{"compound": "amorphous InGaZnO4 of low density (4.75 g/cm³)", "system": "O atom (bonded to 1 Ga and 2 Zn; 3.96 Å from the defect) at interstitial H (charge -1; as a hydroxyl; nearest metals In at 2.5 Å, Zn at 2.7 Å, Zn at 2.7 Å, In at 3.6 Å and Ga at 3.6 Å)", "method": "LAK on r2SCAN geometries", "remark": "such values missed their lab check; a learned potential made the glass; metals trap two of the electrons, and in HSE06 such forms are almost never as stable as charge +1", "¹⁷O quadrupolar coupling constant C_Q [MHz]": 4.23}
{"compound": "clean h-La2O3(0001) surface", "system": "O atom (bonded to C, and to 2 La of the surface) of intact adsorbed HCOOH, coverage 0.83 per nm²", "method": "HSE06 ΔSCF on r2SCAN+rVV10 geometries", "remark": "not checked against measurements; at best metastable, as a reacted form is lower; a bond of the surface opens; a little less sure, as it converged slowly", "O 1s binding energy shift relative to O bonded to C in gas-phase HCOOH [eV]": -3.73}
{"compound": "amorphous Ga-Zn oxide (Ga:Zn = 5:1)", "system": "O atom (bonded to 3 Ga; 3.05 Å from the defect) at an O vacancy (charge 0; the missing O was bonded to 3 Ga; nearest metals Ga at 1.6 Å, Ga at 1.7 Å, Ga at 2.3 Å, Ga at 3.2 Å and Ga at 3.3 Å)", "method": "r²SCAN", "remark": "not checked against measurements; a learned potential made the glass; includes a lasting rearrangement of the glass; with the core hole its sign may differ", "O 1s binding energy shift without final-state effects, relative to the O average in the defect-free film [eV]": -0.21, "initial-state O 1s core-level binding energy shift relative to the same atom in the defect-free structure [eV]": -0.28}
{"compound": "SiHCl2 adsorbed on Si-terminated CoSi2(111) precovered with 2.7 Me-amd per nm²", "system": "1.49 nm² cell, Me-amd: N,N'-dimethylacetamidinate", "method": "optB88-vdW//rev-vdW-DF2", "remark": "the same calculation in rev-vdW-DF2 missed its lab check on clean surfaces; the layer has a lower arrangement that the search missed", "formation energy E_f with respect to gaseous HCl, SiH4 and H2 [eV]": -2.98}
{"compound": "IrAl3", "space_group": "P63/mmc", "system": "Na3As-type structure, in tension along [10-10], other stresses relaxed", "method": "r²SCAN", "lateral strain ε_lat normal to the plane containing the load axis and [-12-10] at 13.1% longitudinal tensile strain [%]": -0.3, "lateral strain ε_lat normal to the plane containing the load axis and [-12-10] at 13.4% longitudinal tensile strain [%]": -0.2, "lateral strain ε_lat normal to the plane containing the load axis and [-12-10] at 13.8% longitudinal tensile strain [%]": -0.1, "lateral strain ε_lat normal to the plane containing the load axis and [-12-10] at 15% longitudinal tensile strain [%]": 0.2}
{"compound": "atomic O adsorbed on Ir(111) precovered with 1.9 (Cp) per nm²", "system": "1.61 nm² cell", "method": "optB88-vdW//rev-vdW-DF2", "remark": "the same calculation in rev-vdW-DF2 missed its lab check on clean surfaces; the layer has a lower arrangement that the search missed; the clean surface's cell may differ in width", "adsorption energy relative to that on the clean surface (positive = destabilized) [eV]": 0.00}
{"compound": "crystal of Pb(C4H10NS)2 (C4H10NS, SMILES CN(C)CC[S-])", "system": "molecular crystal, space group P212121, 4 formula units per primitive cell", "method": "r2SCAN+rVV10//rev-vdW-DF2", "remark": "the same calculation in rev-vdW-DF2 missed its lab check on differences between like compounds; melting and decomposition are ignored", "decadic logarithm of the saturation pressure p_sat in Pa at 25 °C": -6.2, "decadic logarithm of the saturation pressure p_sat in Pa at 125 °C": -0.5, "decadic logarithm of the saturation pressure p_sat in Pa at 175 °C": 1.3, "decadic logarithm of the saturation pressure p_sat in Pa at 225 °C": 2.8, "sublimation temperature at 1 Torr vapor pressure [K]": 473}
{"compound": "Mo substituting for Ni at the (011) twin boundary in MnP-type NiSi", "system": "1.51 solute atoms per nm²", "method": "GGA-PBEsol", "remark": "not checked against measurements", "minimum E_seg with respect to an equivalent bulk NiSi site (negative if bound) [eV]": -0.16}
{"compound": "bulk LaCl3", "space_group": "P63/m", "system": "etch reaction LaCl3(s) + PF3(g) → LaCl3(PF3)(g)", "method": "r2SCAN+rVV10", "overall reaction energy per atom removed [eV]": 2.98}
{"compound": "Pt(111)/Pca2_1-Hf0.5Zr0.5O2(111)/Pt(111) junction in short circuit", "system": "6 cation planes thick, ordered alloy, fcc Pt strained to fit the film, abrupt single-domain model, polarization counted from cubic fluorite, with 1/2 O removed and 1/2 N added for each outermost cation at its top interface, at the bottom electrode", "method": "RPBE on r2SCAN+rVV10 geometries", "remark": "the same calculation in r2SCAN+rVV10 missed its lab check; an electrode reconstructed; includes any change in the interface's bonding", "n-type SBH difference between polarization states (away from minus toward the electrode) [eV]": 0.06}
{"compound": "WSe2 (monolayer)", "system": "one impact of a neutral 15 eV Ar atom, incident along the normal, aimed at a point 0.1 Å from the highest atom, which is Se, on a line that passes 0.10 Å from Se at the top and 1.81 Å from W 1.7 Å below the top, slab at 0 K", "method": "r2SCAN molecular dynamics", "remark": "one trajectory, not a mean", "residual kinetic energy of the retained atoms when the run ends at 693 fs [eV]": 3.69, "ΔPE at the last time step (693 fs) [eV]": 6.91, "cumulative energy removed by heat-bath damping at the end of the run (t = 693 fs) [eV]": 1.96}
{"compound": "amorphous InGaZnO_x (In/Ga/Zn molar ratio 2/3/1)", "system": "Zn atom (bonded to 4 O at 1.91 to 1.99 Å), defect-free, quenched sample 4", "method": "r2SCAN with semicore states", "remark": "such values missed their lab check; a learned potential made the glass", "⁶⁷Zn quadrupolar coupling constant C_Q [MHz]": 5.3}
{"compound": "clean (110) surface of InP", "system": "O atom (bonded to P of the surface) of adsorbed atomic O, coverage 0.68 per nm²", "method": "HSE06 ΔSCF on r2SCAN+rVV10 geometries", "remark": "not checked against measurements", "O 1s core-level shift with respect to O bound to 2 H atoms in gaseous H2O [eV]": -6.09}
{"compound": "beta-Ga2O3", "space_group": "C2/m", "system": "N on O's site next to Zn on Ga's site, charge 0, on the O site with 3 Ga at 1.84 to 1.94 Å and the Ga site with 4 O at 1.84 to 1.87 Å, atom: Zn with 3 O at 1.90 to 1.97 Å and 1 N at 2.00 Å, part of the defect", "method": "r2SCAN ΔSCF", "remark": "such values missed their lab check, which had only other elements", "Zn 2p XPS chemical shift vs. Zn on the Ga site (q = -1) [eV]": 0.52, "initial-state Zn 2p binding-energy shift with respect to the Zn_Ga defect with charge -1 [eV]": 1.10, "final-state screening term in ΔEB(Zn 2p) relative to Zn_Ga(q = -1) [eV]": -0.58}
{"compound": "AlH(CH3)2 adsorbate on Al/Ni-terminated NiAl(110) with a preadsorbed iPr-dad density of 1.2 nm⁻²", "system": "1.64 nm² cell, iPr-dad: 1,4-diisopropyl-1,4-diazabutadiene", "method": "r2SCAN+rVV10//rev-vdW-DF2", "remark": "the same calculation in rev-vdW-DF2 missed its lab check on clean surfaces; the clean surface's cell may differ in width", "adsorption energy relative to that on the clean surface (positive = destabilized) [eV]": -0.04}
{"compound": "bare (0001)-oriented β-Si3N4 surface", "system": "C atom (bonded to 2 F and C) of intact adsorbed hexafluorobutadiene, coverage 0.67 per nm²", "method": "r2SCAN ΔSCF on r2SCAN+rVV10 geometries", "remark": "its lab check passed, but had no case like this; the surface is metastable, as it has a lower form; at best metastable, as a reacted form is lower; less sure, as electrons probably drifted into a level that the hole pulls down", "binding energy Eb of the carbon 1s level with respect to the vacuum level of the surface without adsorbates (calibrated to one measured line) [eV]": 296.48}